Simulation summary

Mg₂CdZnO₄ (P4mm) | SevenNet-l3i5 (machine-learned potential) (remark: without LO-TO splitting) | highest optical phonon frequency at Γ 542 cm⁻¹
GaAl₃N₄ (Pm), Pm order with 33% unlike pairs | DFT (LDA) (remark: doubtful: it includes the strain energy of another functional's geometry) | enthalpy of formation -1.5 eV/atom
Ru₇Rh (Amm2) | DFT-r2SCAN | average volume per atom 14 Å^3/atom
rutile PtO2 (P42/mnm) | DFT-PBE | average volume per atom 11 Å^3/atom